monoclinic GaLa2O6Sc in P2_1/c, monoclinic by r2SCAN → electron effective mass me* along the b direction 3.2 m_e, electron effective mass at 7° from the c axis 4.5 m_e, conduction-band effective mass 7° off the bc-plane normal 11 m_e